DFT results

We ran PBEsol ΔSCF on r2SCAN+rVV10 geometries on a surface Ni atom (bonded to 4 Si, and to N of the adsorbate; level with the adsorbate-free surface's top heavy atom) beside adsorbed atomic N on bare NiSi (010) substrate (Pnma axes, b < a, c) (adsorbate coverage of 0.89 per nm²) (remark: its lab check passed, but had no case like this; the thin slab distorts; the surface is metastable, as it has a lower form; its calibration, in a metal, may not carry over) and found that its Ni 2p3/2 core-electron binding energy (CEBE) from E_F on a scale anchored to one measured line is 852.71 eV.
We ran PBEsol ΔSCF on r2SCAN+rVV10 geometries on a surface Ni atom (bonded to 6 Al and 4 Ni, and to O of the adsorbate; 0.2 Å below the adsorbate-free surface's top heavy atom; one of 2 alike) beside reacted H2O2 (split into 2 × OH (on Al and Ni)) on bare NiAl(110) surface (adsorbate coverage of 1.08 per nm²) (remark: its lab check passed, but had no case like this; other products may be lower) and found that its Ni 2p3/2 core-electron binding energy (CEBE) from E_F on a scale anchored to one measured line is 852.34 eV and its Ni 2p3/2 CLS relative to the substrate component is -0.53 eV.